F₂/Al(111), clean surface, coverage 0.91 per nm², reacted: split into 2 × F (on Al), 1 F-F bond opened / vdW-DF2 / shortest bond from adsorbate F to surface Al: 1.70 Å
atomic F adsorbed on Al-terminated Al3Ta(110) precovered with 2.9 C2H5 per nm², 1.4 nm² cell / rev-vdW-DF2 / shortest bond from adsorbate F to surface Al: 1.90 Å